Li3Ag6In in P21/m, #11 by G₀W₀@r2SCAN => lifetime of electrons at 2 eV by G0W0 7.9 fs, inelastic mean free path of electrons at 2 eV by G0W0 6.8 nm, inelastic mean free path of electrons at 5 eV by G0W0 1.67 nm, lifetime of holes at 2 eV by G0W0 7.7 fs, inelastic mean free path of holes at 2 eV by G0W0 6.1 nm
Ca6Sn2NF in Fm-3m, #225, temperature: 600, bands: hse06, carriers: holes, doping: 19 by AMSET without the carriers' screening of phonons (r2SCAN's bands fitted to HSE06's, with spin-orbit coupling) => mobility of holes at 600 K by AMSET 126 cm²/(V s), mobility of holes at 600 K by AMSET along the second-best axis 126 cm²/(V s), share of polar phonons in the pure crystal's scattering of holes at 600 K 98 %, rate at which polar phonons scatter holes in the pure crystal at 600 K 69.9 per ps, mobility with 10¹⁹ holes per cm³ at 600 K by AMSET 106 cm²/(V s), conductivity with 10¹⁹ holes per cm³ at 600 K by AMSET 170 S/cm
CaLaMgTaO6 in P21, #4, temperature: 300 by Boltzmann equation in r2SCAN => mean lattice thermal conductivity at 300 K by the Boltzmann equation in r2SCAN 3.64 W/(m K), lattice thermal conductivity in r2SCAN at 300 K in the worst direction 3.44 W/(m K), ratio of the lattice thermal conductivity in r2SCAN at 300 K in the best direction to that in the worst 1.17, mean width of the phonons, as a share of their frequency, in r2SCAN at 300 K 2.5 %, share of the lattice thermal conductivity that is tunnelling between modes at 300 K by the Boltzmann equation in r2SCAN 12.43 %
Ca2Pb3Bi3 in Pmmm, #47 by r²SCAN => formation energy -0.41 eV/atom
RbLa2Mn2O7 in I4/mmm, #139 by r²SCAN => bulk modulus 156 GPa
AgIrF7 in Pnma, #62, gap: own, wavelength: 589, thickness: 500 by r²SCAN => calculated height of the onset of absorption above the band gap 0.03 eV, refractive index at 589 nm 2.07, birefringence at 589 nm 0.522
Gd3CuO6 in Amm2 by r2SCAN+U, with HSE06's ε∞ => highest vibration at Γ, with the longitudinal shift 680 cm⁻¹, static birefringence 0.158
Ca2PrRh in Pnma, #62 by r²SCAN => volume 30.3 Å³/atom
Tb2PtAl4Si2 in I4/mmm, #139 by r²SCAN (remark: 4f moments left out) => magnetic moment 0.00 μB/atom
FeTi2O5 in Cmcm by harmonic phonons (r2SCAN+U, with PBEsol+U's Born charges) => lowest optical phonon at Γ (negative if imaginary) by r2SCAN+U 101 cm⁻¹, mean phonon frequency by r2SCAN+U 372.8 cm⁻¹, zero-point energy by r2SCAN+U 69.3 meV per atom, highest phonon by r2SCAN+U 843 cm⁻¹
MgNi2Sn2 (01-12) in P-3m1, #164, NM calculation by r²SCAN => work function 4.40 eV
FeCo7 in Fm-3m, #225 by r2SCAN+DMFT at 600 K with a fixed double counting, paramagnetic, with an assumed rate for phonons => resistivity at 600 K by DMFT 26 μΩ cm
La2InGa2 in Cmmm, #65 by anisotropic Eliashberg theory in r2SCAN => superconducting temperature by anisotropic Eliashberg theory in r2SCAN, with any correction for spin-orbit coupling 1.2 K
La4Ir3Ge in Pmm2, #25 by the bands' velocities (r2SCAN, with PBEsol's spin-orbit correction) => plasma energy in r2SCAN, with any correction for spin-orbit coupling 2.80 eV
Ni34Zr3O40 in I4/mmm, #139 by r2SCAN+U => largest atomic moment 1.67 μB, magnetisation 0.00 T, lead of parallel spins over the best other order -102 meV per magnetic atom
Pb4SiS6 in Cc, #9 by r²SCAN => electronic permittivity by r2SCAN 7.84
Ba4PdO6 in R-3c, #167 by AMSET without the carriers' screening of phonons (r2SCAN's bands fitted to HSE06's, with spin-orbit coupling) => mobility of holes at 900 K by AMSET 1 cm²/(V s), peak power factor with holes at 900 K by AMSET 1.3 μW/(cm K²), Seebeck coefficient with 10¹⁹ holes per cm³ at 900 K by AMSET 487 μV/K, peak figure of merit with holes at 900 K for an assumed lattice 0.11, mobility of holes at 900 K by AMSET along the second-best axis 1 cm²/(V s), rate at which polar phonons scatter holes in the pure crystal at 900 K 1062.0 per ps
ordered PbSe0.5S0.5 in R-3m, #166 by G₀W₀@r2SCAN, with spin-orbit coupling where it matters, at 300 K => density-of-states mass of the holes by G0W0 0.14 mₑ
spinel zinc cobaltite, temperature: 300 by r2SCAN+U => lattice thermal conductivity in its best direction at 300 K by the Boltzmann equation in r2SCAN+U 61.52 W/(m K), mean lattice thermal conductivity with one isotope of each element at 300 K by the Boltzmann equation in r2SCAN+U 64.19 W/(m K), share of the heat-carrying phonons' scattering that is by four-phonon collisions at 300 K by the Boltzmann equation in r2SCAN+U 3.8 %, free path beyond which half of the heat is carried at 300 K by the Boltzmann equation in r2SCAN+U 246.8 nm, lattice thermal conductivity along a at 300 K by the Boltzmann equation in r2SCAN+U 61.52 W/(m K), lattice thermal conductivity along b at 300 K by the Boltzmann equation in r2SCAN+U 61.52 W/(m K)
Fe2Sc4O9 in P-3c1, #165 by r2SCAN+U => formation energy -3.14 eV/atom
LuFe2 in P63/mmc by r2SCAN+DMFT at 600 K with a fixed double counting, paramagnetic, from the conductivity under 0.5 eV => plasma energy of the conductivity under 0.5 eV by DMFT 4.21 eV
defect chalcopyrite zinc indium selenide by r2SCAN+rVV10 => density 5.41 g/cm³, energy above competing phases -19 meV/atom, cohesive energy 3.28 eV/atom [measured: density = 5.36 g/cm³ (direct experimental density, not x-ray)]
TbCuSn2 in P4/nmm, #129 by r²SCAN => volume 22.4 Å³/atom
Rh2MoO6 in P42/mnm, #136 by r²SCAN => bulk modulus 252 GPa
Zr6FeSn2 (11-20) in P-62m, #189 by r²SCAN => surface energy 1.57 J/m2
Nb5GaC2 in Immm, #71 by r²SCAN => shear modulus 81 GPa, Young's modulus 217 GPa
Sr4In2N in I41/amd, #141 by r²SCAN => volume 30.0 Å³/atom
corundum-type gallia (10-17) by r²SCAN => surface energy 1.49 J/m2
KZnAs (0001) in P63/mmc, #194 by r2SCAN+rVV10 (remark: may be polar) => surface energy 0.95 J/m2
MgZn2Se3 in Cmc21, #36 by HSE => calculated band gap 2.82 eV
CuAu-ordered copper aluminum sulfide, carriers: holes by PBEsol, with HSE06's band energies => acoustic phonons' share of the holes' resistance, to the nearest 5% 5 %, holes' density-of-states mass on HSE06's bands 1.39 mₑ
Sc2BiTe (2 1 0) in Pbcm, #57 by r²SCAN => work function 4.16 eV